At the DFT-r2SCAN level, LaNiNH (Pmmm) shows a formation energy of -0.8 eV per atom. According to DFT-r2SCAN, MgPd$_2$Si (Fm-3m) has a formation energy of -0.6 eV per atom. According to HSE06+D3, Zn(NH$_3$)I (C2/m) has a formation energy of -0.4 eV per atom. According to DFT-r2SCAN, ThZn2C2 (P-3m1) has a formation energy of 0.0 eV per atom. According to DFT-r2SCAN, LuGeF7 (P21/c) has a formation energy of -3.4 eV per atom. According to DFT-r2SCAN, Ca$_4$Ga$_3$Al$_3$O$_{13}$ (P-43n) has a formation energy of -2.9 eV per atom. At the r2SCAN+rVV10 level, Nb$_3$TeBr$_7$ (P3m1) shows a formation energy of -1.1 eV per atom. At the r2SCAN+rVV10 level, LaRhBe$_4$Si$_2$ (P4/mmm) shows a formation energy of -0.3 eV per atom.